First-principles data

Calculations on Na3ScCl6 in R-3 (on the lattice of Na3LuCl6) with PBEsol yield a compression modulus of 18 GPa.

With r2SCAN, we obtain for ordered Hg₀.₁₂₅Mg₀.₈₇₅S₀.₇₅Se₀.₂₅ in P3m1, trigonal an elastic constant C33 of 97.69 GPa, an elastic constant C44 of 16.41 GPa, a Poisson's ratio (Voigt–Reuss–Hill average) of 0.348, an isotropic aggregate V_P of 5.155 km s⁻¹, a speed of sound (shear waves, polycrystal) of 2.487 km s⁻¹ and an elastic-constant Debye temperature T_D of 289.0 K.

With PBEsol, we obtain for Ga4Al2As3Bi3 in P3m1 (remark: without LO-TO splitting) a highest phonon wavenumber at q = 0 (without LO–TO splitting) of 306 cm^-1.

With r²SCAN+rVV10, we obtain for Cd₂ZnS₂Te in P3m1, trigonal (remark: doubtful: it includes the strain energy of another functional's geometry) a ΔH_f of -0.65 eV/atom.

With WC, we obtain for ZrMnGaC in P6̄m2, hexagonal (remark: doubtful: it includes the strain energy of another functional's geometry) a ΔH_f of -0.40 eV/atom.

With PBEsol, we obtain for Ru₄PdGa₅ in P4/mmm, tetragonal a ΔH_f of -0.39 eV/atom.

Calculations on ScGa₂Al₂ in I4/mmm, tetragonal with WC yield a calculated energy gap of 0.00 eV.

Calculations on ordered WS₁.₅Se₀.₅ in Cm, monoclinic with r²SCAN+D3(BJ) yield a distance from tungsten to the closest atom in its first coordination shell of 2.399 Å and a longest W–neighbour distance in the first coordination sphere of 2.529 Å.

With HSE06, we obtain for CuHg₂AlTe₄ in Pmn2₁, orthorhombic (-1% uniaxial strain along [100]) a calculated direct band gap of 0.936 eV and a median optical excitation energy of 4.186 eV.

Calculations on SrNiAgSi in R3m, rhombohedral with r2SCAN yield a cell volume per atom of 20.7 A^3/atom.

With WC, we obtain for Pt₂Ge₃ in P6₃/mmc, hexagonal (on the lattice of Pt2Si3) a density of electronic states g(E) within roughly 0.2 eV on either side of the Fermi level of 0.324 states/eV per atom.

Calculations on CdWN₂ in P6₃/mmc, hexagonal with TASK yield a density of electronic states g(E) within roughly 0.2 eV on either side of the Fermi level of 0.081 states/eV per atom.

With r2SCAN, we obtain for ordered Sn₀.₂₅Ge₀.₇₅ in R3m, rhombohedral (at 1.5 GPa) a cell volume per atom of 25.2 A^3/atom.

Calculations on V₂Al in Cmcm, orthorhombic with PBEsol yield a ΔH_f of -0.14 eV/atom.

Calculations on TlInSe in C2/m, monoclinic with LDA yield a ΔH_f of -0.33 eV/atom.

With r2SCAN, we obtain for MgSnP₂O₈ in C2/m, monoclinic an electron effective mass m* of 0.57 mₑ.